Calculations on Hg5Zn3S7Se (P3m1) (-0.5% biaxial strain in the (11-20) plane) with Stillinger-Weber (force field) yield a volume of 23.2 Å³ per atom.

Calculations on Al3PAsSb (P3m1) (+0.75% shear strain between [0001] and [11-20]) with DFT (PBEsol) yield a lowest optical phonon at the zone centre (negative if imaginary) of 51.55 cm⁻¹.

Calculations on NbTa2C2Si (P-3m1) (on the lattice of ZrTa2C2Si) with DFT (PBEsol) yield a mean distance to the nearest neighbour of 2.288 Å and a mean distance from the Nb site to its 6 nearest neighbours of 2.269 Å.

Calculations on a two-dimensional structure of Hf2ZrS4Se2 with r2SCAN meta-GGA yield an electron affinity of 5.06 eV.

With SevenNet-l3i5 (machine-learned potential), we obtain for ordered Cd0.2Hg0.8Se (Imm2) a volume of 30.7 Å³ per atom.

Calculations on zinc-blende CdTe (F-43m) with DFT-LDA yield a calculated smallest direct gap of 0.405 eV. Experimentally, CdTe (F-43m) has a band gap of 1.45 eV (bulk).

Calculations on GaB2N2P (Cm) with rev-vdW-DF2 yield a formation energy of -0.40 eV per atom.

With SevenNet-l3i5 (machine-learned potential), we obtain for CoMnP (Pnma) a formation energy of -0.67 eV per atom.